Calculated properties

Compound, Space group, System, Method, Remark, Result
orthorhombic HRhS2, "Pmn2_1, No. 31", -1% biaxial strain in the (010) plane, r²SCAN+D3(BJ), -, computed minimum direct band gap 0.709 eV
BiSAt, P21/m, -, LDA+SOC, doubtful: the gap is so narrow that the bands may be crossed or inverted, computed minimum direct band gap 0.287 eV
LiCuAl2S4, I-4, -, optB88-vdW, -, computed minimum direct band gap 2.384 eV
orthorhombic Au2GeSSe2, "Cmc2_1, No. 36", -, HSE06, -, computed minimum direct band gap 1.963 eV
tetragonal Ag2S2Sr, "I4_1/amd, No. 141", -2% uniaxial strain along [110], HSE06, -, computed minimum direct band gap 2.955 eV; strain energy per atom 1.059 meV atom⁻¹; uniaxial stress σ (positive in tension) -0.702 GPa
monoclinic ordered SrPb2Te2.5S0.5, "C2/m, No. 12", -, PBEsol, -, computed minimum direct band gap 1.229 eV
In2Ga5P7, R3m, -, PBE0, -, computed minimum direct band gap 2.499 eV
trigonal NaO9Rb2Ta3, "P-3m1, No. 164", on the lattice of K2NaTa3O9, DD-r²SCANH, -, computed minimum direct band gap 4.440 eV